Simulation summary

Within optB88-vdW, a film, in (110) orientation, of MnRhTe (thickness ≈ 11 Å, indices referred to the ordered cell, Cd substituted for the outermost Mn) is found to have a vacuum work function of 4.38 eV.
The (010) surface of Mo2Co3Si4 (space group Imm2, #44) (11.6-Å-thick slab) was studied in optPBE-vdW, where its vacuum work function equals 4.75 eV.
The (100) surface of Hf2B3 (space group Cmcm, #63) (5.2-Å-thick slab) was studied in HSE06, where its vacuum work function equals 4.70 eV.
The (110) surface of ZrAu2Ga (space group Fm-3m) (9.3 Å film) was studied in PBEsol, where its vacuum work function equals 4.71 eV.
Within HISS, the (10-10) surface of W5Mo3 (space group R32, #155) (10.2-Å-thick slab) is found to have a vacuum work function of 4.45 eV.
Within SOGGA, the (11-20) surface of MgNi4P2 (space group R-3m, #166) (5.6-Å-thick slab) is found to have a vacuum work function of 4.62 eV.
Within r²SCAN+rVV10, the (001) surface of WMo2O6 (space group P42/mnm) (12.1 Å film) is found to have a vacuum work function of 3.52 eV.
The (001) surface of β-Mn-type Mo3Al2C (3.4-Å-thick slab) was studied in r²SCAN, where its vacuum work function equals 4.17 eV.
The (10-10) surface of Y3Rh2Au3 (space group P-62m, #189) (6.2-Å-thick slab) was studied in PBEsol, where its vacuum work function equals 3.52 eV.
The (110) surface of Mg4HfAg5 (space group P4/mmm, #123) (9.0-Å-thick slab) was studied in HSE06, where its vacuum work function equals 3.96 eV.
Within HSE06, the (110) surface of ScAuZnIn (space group F-43m, #216) (4.7-Å-thick slab) is found to have a vacuum work function of 4.08 eV.
The (10-10) surface of Y3Cu2In3 (space group P-62m, #189) (6.5-Å-thick slab) was studied in LDA, where its vacuum work function equals 3.56 eV.
Within LDA, the (0001) surface of MgCu2Zn4 (space group R-3m, #166) (12.4-Å-thick slab) is found to have a vacuum work function of 4.18 eV.
The (001) surface of Pt2Ni (space group I4/mmm) (22.0 Å film) was studied in rVV10, where its vacuum work function equals 5.78 eV.
Within SOGGA, a (10-10) film of TiV2 (about 13 Å thick) is found to have a vacuum work function of 4.06 eV.
The (110) surface of Nb3Cr (space group Fm-3m, #225) (11.2-Å-thick slab) was studied in HSE06, where its vacuum work function equals 4.58 eV.
The (001) surface of Mo5Al3 (space group I4/mcm, #140) (4.4-Å-thick slab) was studied in PBEsol, where its vacuum work function equals 4.25 eV.
The (100) surface of Nb2Fe (space group I4/mmm) (7.8 Å film) was studied in r²SCAN+rVV10, where its vacuum work function equals 3.96 eV.
The (001) surface of Hf2Co4Ga3 (space group C2/m) (7.8 Å film) was studied in PBEsol, where its vacuum work function equals 4.97 eV.
Within r²SCAN+SOC, the (110) surface of La2BiTe (space group I4_1/amd, #141) (9.2-Å-thick slab) is found to have a vacuum work function of 3.05 eV.
Within LDA, the (101) surface of Sc5Co4Pd (space group P4/mmm, #123) (9.1-Å-thick slab) is found to have a vacuum work function of 3.11 eV.
A film, in (110) orientation, of Ta4WRu (around 9 angstroms thick, outermost ruthenium swapped out for osmium) was studied in PBEsol, where its vacuum work function equals 4.67 eV.
A film, in (100) orientation, of CaCo2Si2 (around 10 angstroms thick, outermost cobalt swapped out for zinc) was studied in LDA, where its vacuum work function equals 3.98 eV.
Within r²SCAN, a film, in (111) orientation, of Mn3Sb (with a thickness of about 9 Å) (remark: doubtful) is found to have a vacuum work function of 4.15 eV.